{"formula": "aqueous-phase [Ce(C₆H₄NO₂)(H₂O)₇]2+", "case": "capped square antiprismatic, doublet, ligand bound by 1 carboxyl O and 1 ring N; ligand, in any protonation state: picolinate", "xc": "ωB97M-V/SMD//B3LYP-D4 with no outer waters", "IAO partial charge of Ce [e]": 1.44, "intrinsic atomic orbital charge on the picolinate ligand [e]": -0.54, "IAO charge per coordinated H2O (avg.) [e]": 0.16, "IAO partial charge of the most positively charged hydrogen atom [e]": 0.427, "unpaired spin population on the Ce atom": 1.01}